Calculated properties

When the reaction Ru(tmm)(CO)3 → RuC7H6O3* (in which the surface's O-H bond parts; Ru(tmm)(CO)3 = tricarbonyl(trimethylenemethane)ruthenium) at a full inhibitor layer of aniline (bound by aniline + OH* → C6H6N* + H2O; 3.3 per nm²), less one molecule per cell, on La2O3(0001) (hexagonal, hydroxylated, 10.0 OH/nm²) (lateral cell area 1.20 nm², under 10 Pa of gas) is calculated with transition-state theory on ωB97M-V//r2SCAN+rVV10 (remark: not checked against measurements; the slab has a lower form; the surface has many forms, and lower ones may exist; with estimated vibrations), the activation energy of the reaction from the adsorbed state, from the local Arrhenius slope at 250 °C is 1.15 eV, the log10(k/s⁻¹) from the adsorbed state at 250 °C is 1.3 and the log10 of the site-normalised forward rate (s⁻¹) at 250 °C, reverse step neglected is -4.3. When the reaction [C4H9S]* + Si(NCO)4 → NCO* + [C4H9S]Si(NCO)3 at a full inhibitor layer of butanethiol (bound by BuSH → C4H9S* + ½ H2; 5.9 per nm²), less one molecule per cell, on bare Mo(110) (1.54 nm² cell) is calculated with rev-vdW-DF2//r2SCAN+rVV10 (remark: not checked against measurements; from a constrained structure, not a true saddle; the top may be a constrained point on the way into the layer), the apparent activation energy relative to the separated reactants is 1.20 eV.